{"formula": "Cs1 F4 Zn1", "sg": "P4/mmm", "xc": "r2SCAN", "K0 [GPa]": 50}
{"formula": "Cs1 I3 Sr1", "sg": "Cmcm", "xc": "r2SCAN", "high-frequency dielectric constant ε∞ (r2SCAN)": 3.13}
{"formula": "O5 Sr1 Zn4", "sg": "P6_3mc", "xc": "HSE06", "calculated smallest direct band-gap energy Eg,dir [eV]": 2.35}
{"formula": "Mo9O26", "sg": "P2/c", "xc": "r2SCAN", "net spin moment [μB per atom]": 0.00}
{"formula": "VRu4Si3", "sg": "P4/mmm", "case": "(100) surface", "xc": "r2SCAN", "r²SCAN adsorption energy of H [eV]": -0.744}
{"formula": "Cu2 Si1 Te3", "sg": "Cc", "xc": "HSE06 with spin-orbit coupling where it matters, at 300 K", "HSE06 hole DOS mass [m0]": 0.32}
{"formula": "P1 Re1 Zr1", "sg": "Pnma", "xc": "r2SCAN", "ΔE vs. competing phases [meV atom⁻¹]": 134, "electronic density of states at the Fermi level N(EF) [per eV per atom]": 0.43}
{"formula": "Sc3AlO6", "sg": "R3", "case": "ion: Cu, by: interstitial, directions: 1", "xc": "a search for hops corrected in HSE06 (with a learned potential, which alone relaxed some or all structures)", "copper interstitial migration energy along the most favorable pathway (HSE06) [eV]": 1.083}